DFT results

Cu$_3$GeY (P4mm, No. 99) by GAM → formation energy -0.1 eV per atom
BiCa$_4$OP (I4mm, No. 107) by rSCAN (remark: doubtful: it includes the strain energy of another functional's geometry) → formation energy -1.8 eV per atom